Q: What does DFT-PBEsol give for Ga<sub>4</sub>AlBSb<sub>6</sub> [Cm, No. 8]?
A: The E<sub>form</sub> is 0.0 eV/atom.